crystal, space group, system, theory, remark, result
PtPdHgIn, #47, -, optPBE-vdW, -, density of states within about 0.2 eV of the Fermi energy 0.469 states/eV per atom; ⟨vF⟩ 6.470 10⁵ m/s
Ti2In3, Fdd2, -, AM05, -, density of states within about 0.2 eV of the Fermi energy 0.668 states/eV per atom
Co2In, #194, -, AM05, -, density of states within about 0.2 eV of the Fermi energy 2.035 states/eV per atom; spin polarization near the Fermi level -73.97 %; max. atomic spin moment ms 1.606 μ_B
LaAu2CuGa2, #164, -, DFT-r2SCAN, doubtful: this method may have relaxed the cell to another structure than the given one, density of states within about 0.2 eV of the Fermi energy 0.469 states/eV per atom
rutile vanadium dioxide, #136, "[110], [001] shear strain component = +0.75%", DFT-r2SCAN, -, density of states within about 0.2 eV of the Fermi energy 0.458 states/eV per atom; spin polarization near the Fermi level 100 %; max. atomic spin moment ms 1.118 μ_B; ΔE vs. the undeformed cell 0.222 meV per atom; shearing stress (τ) 0.976 GPa
Ge2Ga2S5, P-3m1, -, rev-vdW-DF2, -, density of states within about 0.2 eV of the Fermi energy 0.102 states/eV per atom
NbIrGa5, P4/mmm, at 15 GPa, DFT-PBEsol, -, density of states within about 0.2 eV of the Fermi energy 0.434 states/eV per atom
SnCd2STe2, P-3m1, on the lattice of SnGe2STe2, DFT-HSE06, -, density of states within about 0.2 eV of the Fermi energy 0.117 states/eV per atom
Mo6AlSi, #123, -, DFT-r2SCAN, -, density of states within about 0.2 eV of the Fermi energy 0.746 states/eV per atom
Ga2In2Se3Te3, #10, -, r2SCAN+D3(BJ), -, density of states within about 0.2 eV of the Fermi energy 0.242 states/eV per atom; Hill shear modulus 18.47 GPa; polycrystalline Young's modulus (Hill) 46.39 GPa; Poisson's ratio (Voigt–Reuss–Hill average) 0.256
La4GaSnGe4, P4/m, -, SCAN, doubtful, density of states within about 0.2 eV of the Fermi energy 0.451 states/eV per atom
TiNbMo6, #123, "[110], [001] shear strain component = +1.5%", DFT-PBEsol, -, density of states within about 0.2 eV of the Fermi energy 0.602 states/eV per atom; ΔE vs. the undeformed cell 0.885 meV per atom; shearing stress (τ) 1.158 GPa